Simulation summary

bare Ir(111) slab, surface Ir atom (bonded to H and 9 Ir; level with the adsorbate-free surface's top heavy atom; one of 2 alike) beside reacted PH3 (split into PH2 (on Ir) and H (on Ir)), adsorption density 0.98 nm⁻²; r2SCAN+rVV10 (remark: other products may be lower); d(Ir–H): 1.92 Å; length of the shortest iridium–iridium bond: 2.66 Å; longest Ir-Ir bond distance: 2.79 Å
polar Pca2₁ phase of ZrO2 with 3.12 cat.% Zn and compensating vacancies on 1.56% of O sites, zero external stress, one special quasi-random Zr31ZnO63 cell, domain-wall-free switching with interchange of the spacer and polar layers; HSE06 on r2SCAN+rVV10 geometries (remark: not checked against measurements); energy barrier for polarization reversal: 36.7 meV per formula unit
Si(100)-(2×1) surface made up of H–Si–Si–NH2 dimers with all NH2 groups on one side of the row, band of the wag of NH2 bonded to Si (mixed with the Si-N stretch of NH2 bonded to Si; the higher in wavenumber of 2 such; one mode per cell) at the reacting site after the step N-H* + MoO2Cl2 → N-MoO2Cl* + HCl, lateral cell size 1.2 nm²; PBEsol (remark: not checked against measurements; the product may have lower forms); per-cell infrared absorption intensity for light polarized normal to the surface: 16 km/mol
reduced-density amorphous InGaZnO4 (ρ = 4.75 g cm⁻³), O atom (bonded to 1 In and 2 Ga; 2.64 Å from the defect) at an O vacancy holding two H (charge +2; as one H on metal and a hydroxyl; the missing O was bonded to 2 In, 1 Ga and 1 Zn; nearest metals Ga at 1.9 Å, In at 2.2 Å, In at 2.6 Å, Zn at 2.6 Å and Zn at 3.5 Å); LAK on r2SCAN geometries (remark: such values missed their lab check; a learned potential made the glass); ¹⁷O quadrupolar coupling constant C_Q: -4.50 MHz
amorphous In-Ga-Zn-O (In:Ga:Zn = 1:2:1), O atom (bonded to 3 Ga; 2.48 Å from the defect) at interstitial H (charge -1; as H on metal; nearest metals Ga at 1.5 Å, Ga at 2.7 Å, In at 2.8 Å, Ga at 3.0 Å and Ga at 3.0 Å); HSE06 on r2SCAN geometries (remark: such values missed their lab check; a learned potential made the glass; usually not the lowest form at this charge; includes a lasting rearrangement of the glass); ¹⁷O quadrupolar coupling constant C_Q: 6.74 MHz
bare Rh(111), surface Rh atom (bonded to 9 Rh, and to Al of the adsorbate; level with the adsorbate-free surface's top heavy atom) beside reacted AlHMe2 (split into C2H6Al (on Rh) and H (on Rh)), coverage 1.01 per nm²; PBEsol ΔSCF on r2SCAN+rVV10 geometries (remark: its lab check passed, but had no case like this; other products may be lower); Rh 3d5/2 binding energy (referenced to the Fermi level, calibrated to one measured line): 306.81 eV; Rh 3d5/2 binding energy shift relative to the substrate peak: -0.41 eV
NH2/NH-terminated amorphous Si3N4 (4.3 NH2/nm², 4.3 NH/nm²), reaction MoF6 → MoF5* + F* (opening one of the surface's Si-N bonds), lateral cell area: 1.16 nm²; r2SCAN+rVV10 (remark: one patch of a glass that a learned potential made; the slab has a lower form); dTS(Mo–N) of the bond formed in the reaction: 2.09 Å; dTS(F–Si) of the bond formed in the reaction: 2.17 Å; Mo–F separation at the saddle point for the bond that breaks: 2.04 Å; N–Si separation at the saddle point for the bond that breaks: 1.86 Å; lower bound on the saddle-point imaginary frequency: 114 cm-1
Li2Pt (P6/mmm); PBEsol (remark: not checked against measurements; the lattice has imaginary phonons at 295 K in one or more functionals); Sharvin conductance per unit area through the (0001) plane: 0.884 ×10¹⁵ S/m²; Sharvin conductance per unit area through the (10-10) plane: 0.335 ×10¹⁵ S/m²; Sharvin conductance per unit area through the (11-20) plane: 0.327 ×10¹⁵ S/m²; Sharvin conductance per unit area through the (10-11) plane: 0.736 ×10¹⁵ S/m²; orientation-averaged ballistic conductance per unit area: 0.574 ×10¹⁵ S/m²
Ru(0001) (clean surface), bis(ethylcyclopentadienyl)ruthenium adsorbed on a full inhibitor layer of hexanethiol (bound by HexSH → C6H13S* + ½ H2; 5.7 per nm²), less one molecule per cell,, lateral cell area: 1.57 nm²; r2SCAN+rVV10; d_min(H_molecule–H_inhibitor): 2.09 Å; z-position of the precursor Ru relative to the top heavy atom of the undisturbed layer: 2.0 Å; Q_Bader(adsorbate): 0.01 e
lone molybdenum adatom at a close-packed step on Mo(110) whose edge has ruthenium in every second site; r2SCAN+rVV10 (remark: this method missed its lab check on metal adatoms; the slab's magnetism may be an artefact; the added element's arrangement is assumed); step-foot adsorption energy, E_ads = E(slab+atom) − E(slab) − E(atom): -5.343 eV
SiH2I2 on the mixed cobalt/silicon-terminated CoSi2 (110) surface; detailed balance with unit sticking on r2SCAN+rVV10//rev-vdW-DF2 (remark: the same calculation in rev-vdW-DF2 missed its lab check on binding energies); log10(k_des/s⁻¹) at 200 °C: 6.4; log10(k_des/s⁻¹) at 300 °C: 8.2; log10(k_des/s⁻¹) at 400 °C: 9.4
gas-phase TS connecting the reactants MoOF4 and SiCl(OSiH3)3 with the products MoOClF3 and SiF(OSiH3)3, singlet path; second reactant: a molecular model of a chloride; surface modeled: silica; ωB97X-D3(BJ); magnitude of the imaginary wavenumber: 91 cm-1; Hirshfeld charge of the first reactant fragment: 0.04 e
amorphous In-Ga-Zn-O (In:Ga:Zn = 1:3:6), Zn atom (bonded to 5 O; 3.50 Å from the defect) at interstitial H (charge +1; as a hydroxyl; nearest metals Ga at 2.4 Å, Zn at 2.4 Å, Ga at 2.6 Å, In at 2.9 Å and Ga at 3.1 Å); HSE06 on r2SCAN geometries (remark: such values missed their lab check; a learned potential made the glass); ⁶⁷Zn C_Q: -27.6 MHz
HfSi2 (hafnium disilicide) (Cmcm), Hf_i; r2SCAN (remark: this method missed its lab check on diffusion in compounds; its lowest form is Hf on Si's site plus Si interstitial; a lower path may exist); transition-state energy for migration along the b axis, referenced to the unreconstructed defect: 4.33 eV; activation energy for migration along [001]: 1.27 eV; activation energy for diffusion along c (formation + migration), stoichiometric crystal at 300 °C: 7.63 eV; migration barrier along the c axis relative to the lowest metastable state on the path: 0.60 eV; saddle-point energy relative to the unreconstructed defect, along c: 1.26 eV
magnesium and hafnium co-doped AlN, rocksalt phase, at 25% and 25% of the cation sites, respectively, 0 GPa, Al24Mg12Hf12N48 quasirandom supercell, single configuration; PBEsol (remark: not checked against measurements); lattice parameter a: 4.275 Å
cyclo[CCHCHCHCH]* → cyclo[CCCHCHCH]* + H* on Ni-terminated δ-Ni2Si(100) (axes b < a < c); harmonic transition-state theory on rev-vdW-DF2 (remark: this method missed its lab check on barriers); base-10 logarithm of the forward reaction rate constant in s⁻¹ at 200 °C: 6.9; base-10 logarithm of the forward reaction rate constant in s⁻¹ at 300 °C: 8.1; base-10 logarithm of the forward reaction rate constant in s⁻¹ at 400 °C: 8.9; log10 of the reverse rate constant in s⁻¹ at 300 °C, per site at unit coverages: 8.6